With GGA-PBEsol, we obtain for the band of the torsion of OH bonded to Si (one mode per cell) at the reacting site after the step Mg-O-H* + Hf(NMe2)4 → Mg-O-Hf(NMe2)3* + HNMe2 (earlier: MgCp2 binds at O-H and loses Cp as CpH, then H2O replaces the grafted group's Cp with OH, releasing CpH) on OH-terminated α-cristobalite SiO$_{2}$(101) with 4.9 single Si-OH groups per nm² (computational cell 1.6 nm² in area) (remark: not checked against measurements; the product may have lower forms) an infrared intensity I$_{⊥}$ (per cell, field perpendicular to the surface plane) of 18 km/mol.